{"compound": "Sn3GeS4", "space_group": "R3m", "method": "PBEsol", "G_H [GPa]": 18.49, "E_VRH [GPa]": 48.98, "elastic stiffness coefficient c11 [GPa]": 73.66, "elastic stiffness coefficient c12 [GPa]": 28.47, "elastic stiffness coefficient c13 [GPa]": 40.83, "elastic stiffness coefficient c33 [GPa]": 53.40}
{"compound": "Hf2Sn3S4Se6", "space_group": "P3m1", "system": "-1.5% biaxial strain in the (0001) plane", "method": "r2SCAN+D3(BJ)", "cell volume per atom [A^3/atom]": 24.1}